Simulation summary

According to PBEsol, MnFe₃B₄ in Pc has an average volume per atom of 7.9 Å³ per atom.
According to r2SCAN, neutral V_Ta (next to 1 Ni and 3 Ru) in Ta₂RuNiSi₂ in R3m (simulation box of 24 atoms) has an average outward displacement of the defect's nearest neighbors of -0.054 Å and a maximum host-atom displacement of 0.097 Å.